DFT results

Calculations on an O atom (neighbours Ga at 1.83 Å (which has 4 O), Ga at 1.93 Å (4 O), Ga at 2.02 Å (5 O); 2.38 Å from the defect) at an O vacancy (charge 0; the missing O was bonded to 4 Ga; nearest metals Ga at 1.4 Å, Ga at 2.0 Å, Ga at 2.1 Å, Ga at 2.2 Å and Ga at 3.4 Å) in am-Ga2O3 (spectrum broadened by 1 eV, photon energies calibrated using the experimental ZnO peak) with LAK with a full core hole on r²SCAN geometries (remark: not checked against measurements; a learned potential made the glass) yield an oxygen K-edge photoabsorption cross section at peak 1 of 2 of 1.20 Mb and a X-ray absorption cross-section σ at the 2nd of 2 O K-edge peaks of 0.73 Mb.
Calculations on an O atom (neighbours Zn at 1.89 Å (which has 4 O), In at 2.22 Å (6 O), In at 2.23 Å (6 O), In at 2.27 Å (6 O)) in amorphous InGaZnO4 (defect-free, quenched sample 8, 1 eV broadening, energy scale calibrated to ZnO's measured peak) with r²SCAN with half a core hole (remark: not checked against measurements; a learned potential made the glass) yield an oxygen K-edge photoabsorption cross section at peak 1 of 4 of 1.49 Mb, a X-ray absorption cross-section σ at the 2nd of 4 O K-edge peaks of 1.17 Mb, a σ_peak (O K-edge XAS, peak 3 of 4) of 0.69 Mb and an O K-edge NEXAFS peak height (absolute cross section, 4th of 4 peaks) of 0.35 Mb.
Calculations on an O atom (neighbours Zn at 1.94 Å (which has 4 O), In at 2.05 Å (6 O), Zn at 2.07 Å (6 O), Zn at 2.14 Å (5 O)) in amorphous In-Ga-Zn oxide (In:Ga:Zn = 1:3:2) (defect-free, quenched sample 2, 1 eV broadening, energy scale calibrated to ZnO's measured peak) with r²SCAN with a full core hole (remark: not checked against measurements; a learned potential made the glass) yield an oxygen K-edge photoabsorption cross section at peak 1 of 3 of 1.07 Mb, a X-ray absorption cross-section σ at the 2nd of 3 O K-edge peaks of 0.78 Mb and a σ_peak (O K-edge XAS, peak 3 of 3) of 0.35 Mb.
With LAK with a full core hole on r²SCAN geometries, we obtain for an O atom (neighbours In at 2.11 Å (which has 6 O), In at 2.11 Å (6 O), In at 2.16 Å (6 O), In at 2.35 Å (6 O)) in am-In2O3 (pristine structure from quench run 4, 1 eV line broadening, absolute energy scale set by the measured peak of ZnO) (remark: not checked against measurements; a learned potential made the glass) an oxygen K-edge photoabsorption cross section at peak 1 of 2 of 1.04 Mb and a X-ray absorption cross-section σ at the 2nd of 2 O K-edge peaks of 0.90 Mb.
With LAK with a full core hole on r²SCAN geometries, we obtain for an O atom (neighbours Zn at 1.87 Å (which has 4 O), Zn at 1.94 Å (5 O), Zn at 2.03 Å (6 O), Ga at 2.04 Å (5 O)) in amorphous phase of In-Ga-Zn-O with 1:1:4 cation stoichiometry (pristine structure from quench run 3, 1 eV line broadening, absolute energy scale set by the measured peak of ZnO) (remark: not checked against measurements; a learned potential made the glass) an oxygen K-edge photoabsorption cross section at peak 1 of 4 of 1.01 Mb, a X-ray absorption cross-section σ at the 2nd of 4 O K-edge peaks of 0.99 Mb, a σ_peak (O K-edge XAS, peak 3 of 4) of 0.59 Mb and an O K-edge NEXAFS peak height (absolute cross section, 4th of 4 peaks) of 0.46 Mb.
With LAK with a full core hole on r²SCAN geometries, we obtain for an O atom (neighbours Ga at 1.82 Å (which has 4 O), In at 2.03 Å (6 O), In at 2.16 Å (6 O)) in a-InGaO (In:Ga = 1:1) (pristine structure from quench run 4, 1 eV line broadening, absolute energy scale set by the measured peak of ZnO) (remark: not checked against measurements; a learned potential made the glass) an oxygen K-edge photoabsorption cross section at peak 1 of 4 of 0.89 Mb, a X-ray absorption cross-section σ at the 2nd of 4 O K-edge peaks of 0.80 Mb, a σ_peak (O K-edge XAS, peak 3 of 4) of 0.65 Mb and an O K-edge NEXAFS peak height (absolute cross section, 4th of 4 peaks) of 0.31 Mb.
With r²SCAN with a full core hole, we obtain for an O atom (of a hydroxyl; neighbours Zn at 2.03 Å (which has 4 O), Zn at 2.07 Å (4 O), In at 2.27 Å (6 O); H at 0.988 Å; 0.99 Å from the defect) at interstitial H (charge +1; as a hydroxyl; nearest metals Zn at 2.2 Å, Zn at 2.5 Å, Zn at 2.5 Å, In at 2.7 Å and Zn at 3.1 Å) in amorphous phase of In-Ga-Zn-O with 1:1:2 cation stoichiometry (spectrum broadened by 1 eV, photon energies calibrated using the experimental ZnO peak) (remark: not checked against measurements; a learned potential made the glass) an O K-edge peak absorption cross section (single peak) of 1.33 Mb.
With LAK with a full core hole on r²SCAN geometries, we obtain for an O atom (neighbours In at 2.06 Å (which has 6 O), In at 2.07 Å (5 O), In at 2.08 Å (5 O)) in amorphous In-Ga-Zn oxide (In:Ga:Zn = 5:1:3) (defect-free, quenched sample 3, 1 eV broadening, energy scale calibrated to ZnO's measured peak) (remark: not checked against measurements; a learned potential made the glass) an oxygen K-edge photoabsorption cross section at peak 1 of 4 of 0.72 Mb, a X-ray absorption cross-section σ at the 2nd of 4 O K-edge peaks of 0.88 Mb, a σ_peak (O K-edge XAS, peak 3 of 4) of 0.86 Mb and an O K-edge NEXAFS peak height (absolute cross section, 4th of 4 peaks) of 0.64 Mb.